Calculated properties

r²SCAN run on O vacancy with added 2 H near the interface of HfO2 on Si(001), 0.3 Å into the amorphous HfO2 from interface 1, the upper (001) face of Si against HfO2 (remark: one site in one model; one charge is only metastable; the same calculation in HSE06 missed its lab check) finished: thermodynamic charge-state transition energy (+1/0) from the top of the silicon valence band = -1.09 eV
r²SCAN run on MoSi2 (I4/mmm), free-standing (110) slab, 1.81 nm thick,, 8 atomic planes, ordered array of 5.6 O adatoms per nm² on the upper surface finished: DOS(EF) normalised by the number of atoms in the conductor = 0.228 states/(eV atom)